Simulation summary

## single gas-phase pair of neutral Ne and Hf atoms, ΔE = E$_{pair}$ − ΣE_atom, lowest electronic state identified
scalar-relativistic MP2 results
remark: not checked against measurements
energy relative to the separated atoms at R = 0.6 Å: 566.6 eV
energy relative to the separated atoms at R = 0.7 Å: 319.3 eV

## an isolated pair of neutral Sr and Re atoms, lowest electronic state found, relative to the separate atoms
scalar-relativistic PBE0 results
remark: not checked against measurements
energy relative to the separated atoms at R = 0.35 Å: 9640.0 eV
energy relative to the separated atoms at R = 0.4 Å: 6623.6 eV
energy relative to the separated atoms at R = 0.45 Å: 4663.6 eV
energy relative to the separated atoms at R = 0.5 Å: 3309.3 eV
energy relative to the separated atoms at R = 0.6 Å: 1740.2 eV
energy relative to the separated atoms at R = 0.7 Å: 993.1 eV

## single gas-phase pair of neutral Cr and Mo atoms, ΔE = E$_{pair}$ − ΣE_atom, lowest electronic state identified
scalar-relativistic CCSD(T) results
remark: not checked against measurements
energy relative to the separated atoms at R = 0.3 Å: 6828.1 eV
energy relative to the separated atoms at R = 0.35 Å: 4548.7 eV
energy relative to the separated atoms at R = 0.4 Å: 3165.1 eV
energy relative to the separated atoms at R = 0.45 Å: 2273.0 eV
energy relative to the separated atoms at R = 0.6 Å: 941.7 eV
energy relative to the separated atoms at R = 0.7 Å: 525.7 eV

## single gas-phase pair of neutral H and Hf atoms, ΔE = E$_{pair}$ − ΣE_atom, lowest electronic state identified
scalar-relativistic r2SCAN results
remark: not checked against measurements
energy relative to the separated atoms at R = 0.07 Å: 7912.7 eV
energy relative to the separated atoms at R = 0.1 Å: 4514.0 eV
energy relative to the separated atoms at R = 0.125 Å: 3098.9 eV
energy relative to the separated atoms at R = 0.15 Å: 2229.7 eV
energy relative to the separated atoms at R = 0.2 Å: 1247.2 eV
energy relative to the separated atoms at R = 0.25 Å: 754.0 eV